DFT results

When Li2C2N2SeS [P1] (P1 order with 56% unlike pairs) is calculated with r2SCAN, the E$_{form}$ is -0.39 eV/atom.